Calculated properties

1. ordered Ba₀.₅Sr₀.₅NiP (space group #164): r2SCAN mean spins with what they induce (Ni) 0.12 μB
2. TaInMnO₆ (space group #102): r2SCAN+U mean spins with what they induce (Mn) 3 μB
3. MnTaP (space group #62): r2SCAN mean spins with what they induce (Mn) 2.17 μB
4. rambergite (MnS): r2SCAN mean spins with what they induce (Mn) 4.78 μB
5. CoYP (space group #194): r2SCAN mean spins with what they induce (Co) 0.52 μB
6. CoSbF₅ (space group #15): r2SCAN+U mean spins with what they induce (Co) 3 μB
7. V2NiPd (space group P4/mmm): r2SCAN (remark: With all its spins parallel, the crystal lies 33 meV per spin above this order in r2SCAN, which is far less than in the model. So its spins don't follow the model, and none of these values can be relied on) mean spins with what they induce (V) 1.8 μB
8. V₂GeN (space group #194): r2SCAN (remark: With all its spins parallel, the crystal lies 45 meV per spin above this order in r2SCAN, which is far less than in the model. So its spins don't follow the model, and none of these values can be relied on) mean spins with what they induce (V) 1.16 μB
9. Tb2Cu(SO4)2(OH)4 (space group P21/c): r2SCAN+U mean spins with what they induce (Cu) 1 μB
10. TiVMn2 (space group P4/mmm): r2SCAN mean spins with what they induce (V) 1.82 μB, mean spins with what they induce (Mn) 1.44 μB
11. RbOsCl6 (space group R-3m): r2SCAN+rVV10 mean spins with what they induce (Os) 3 μB
12. Ag2FeInO4 (space group P-3m1): r2SCAN+U mean spins with what they induce (Fe) 5 μB
13. Al₂CuIr₂FeTi₂ (space group #115): r2SCAN mean spins with what they induce (Fe) 1.16 μB
14. Zn2Mn(PO4)2 (space group P21/c): r2SCAN+U mean spins with what they induce (Mn) 5 μB
15. CrSbS₃ (space group #11): r2SCAN+rVV10 mean spins with what they induce (Cr) 3 μB
16. MnSO₄·H₂O (space group #15): r2SCAN+U mean spins with what they induce (Mn) 5 μB
17. PdNiZnO₄ (space group #74): r2SCAN+U mean spins with what they induce (Ni) 2 μB
18. MnAlPa2O8 (space group C2/m): r2SCAN mean spins with what they induce (Mn) 4 μB
19. Mg2FeO3 (space group P-1): r2SCAN mean spins with what they induce (Fe) 3.95 μB
20. GaY (space group #63): r2SCAN mean spins with what they induce (Y) 0.25 μB
21. NbTl₂Br₄F₂ (space group #139): r2SCAN+rVV10 mean spins with what they induce (Nb) 1 μB
22. C₁₀H₁₄ClMnN₅O₅ (space group #2): r2SCAN+rVV10 mean spins with what they induce (Mn) 5 μB
23. NiCaF₄ (space group #140): r2SCAN+U mean spins with what they induce (Ni) 2 μB
24. Cs4IrO6 (space group R-3c): r2SCAN mean spins with what they induce (Ir) 0.99 μB
25. CoIn2Se4 (space group I-42m): r2SCAN+rVV10 mean spins with what they induce (Co) 3 μB
26. MoOF (space group #156): r2SCAN+U+rVV10 mean spins with what they induce (Mo) 3 μB
27. V₃CrMg₂S₈ (space group #166): r2SCAN mean spins with what they induce (Cr) 3 μB, mean spins with what they induce (V) 2 μB
28. WO₂ (space group #136): r2SCAN mean spins with what they induce (W) 1.99 μB
29. thiospinel Sc₂FeS₄: r2SCAN mean spins with what they induce (Fe) 3.97 μB
30. AgGdFr₂Cl₆ (space group #225): r2SCAN+rVV10 mean spins with what they induce (Gd) 7 μB
31. Fe3(BO3)F3 (space group P63/m): r2SCAN+U mean spins with what they induce (Fe) 4 μB
32. KCuFeP₂O₈ (space group #14): r2SCAN+U mean spins with what they induce (Cu) 1 μB, mean spins with what they induce (Fe) 5 μB